r2SCAN predicts that Sr2HfO4 [Pbam] has a formation enthalpy of -3.4 eV per atom.